First-principles data

| crystal | symmetry | case | theory | result |
|---|---|---|---|---|
| ordered AlAs0.5Sb0.5 | #160 | shear strain of +3% between the [1-100] and [0001] directions | PET-OMat-S+D3(BJ) (machine-learned potential) | min. optical phonon freq. at Γ (imag. as negative) 53.57 1/cm |
| WNb4CN4 | #156 | - | PET-OMat-S (machine-learned potential) | bulk modulus B_0 313 GPa |
| Hf3S2Se2Te2 | - | sheet | r2SCAN meta-GGA | electron work function 4.85 eV |
| Cd3Se2Te | #36 | uniaxial strain ε = -2.4% along [100] | r2SCAN meta-GGA | atomic volume 30.6 Å3/atom |